We ran r²SCAN+rVV10 on C12 Ga2 Li5 in P3̄m1 and found that its density is 2.74 g/cm³, its energy above competing phases is 20 meV/atom, its cohesive energy is 5.71 eV/atom and its states at Fermi level is 0.17 per eV per atom. We ran r²SCAN+rVV10 on Cl4 Ge1 Rb2 in P2₁2₁2 and found that its volume is 32.2 Å³/atom.